First-principles data

Q: What does LMBJ give for Fe6AlIn3Si6 (P1)?
A: The calculated band-gap energy is 0.26 eV.

Q: What does HSE give for Ag4CuIn3 (P3m1)?
A: The calculated band-gap energy is 0.00 eV.

Task: estimate the HSEsol result for the (010) surface of LaAsS (Pnma) (7.9 Å film).
Answer: calculated band-gap energy 0.36 eV

Task: estimate the MS-B86bl result for the (100) facet of SrCuGa2Al (#119) (thickness t = 10.5 Å).
Answer: calculated band-gap energy 0.00 eV

Task: estimate the r2SCAN+rVV10 result for the (11-20) facet of Ni3C (nickel carbide) (#182) (thickness t = 9.0 Å).
Answer: calculated band-gap energy 0.00 eV

Q: What does r²SCAN give for ZnCdSn2O6 (#155)?
A: The calculated band-gap energy is 1.65 eV.

Q: What does HSE give for the (101) surface of Hf5Ru4Ni (P4/mmm) (12.5 Å film)?
A: The calculated band-gap energy is 0.00 eV.

Task: estimate the BEEF-vdW result for the (10-10) surface of Fe2Co2PtNi (P-3m1) (10.5 Å film).
Answer: calculated band-gap energy 0.00 eV

Q: What does rMS-RPBEl give for the (10-10) facet of Y3CoAl3Sn2 (#189) (thickness t = 6.2 Å)?
A: The calculated band-gap energy is 0.00 eV.

Task: estimate the r²SCAN result for W2Al3Ge (Amm2).
Answer: calculated band-gap energy 0.00 eV

Task: estimate the HSE result for La5Ga4Al (#123).
Answer: calculated band-gap energy 0.00 eV

Q: What does HSEsol give for the (001) facet of ZrNiGe (#129) (thickness t = 12.8 Å)?
A: The calculated band-gap energy is 0.00 eV.

Q: What does HSEsol give for NbNi2 (#139)?
A: The calculated band-gap energy is 0.00 eV.

Task: estimate the HSE result for the (100) facet of ScZrSi (#129) (thickness t = 4.0 Å).
Answer: calculated band-gap energy 0.00 eV

Task: estimate the r2SCAN+D3(BJ) result for SrSnF6 (Fm-3m).
Answer: calculated band-gap energy 6.73 eV

Task: estimate the r²SCAN result for Ti5AlPb2 (#140).
Answer: calculated band-gap energy 0.00 eV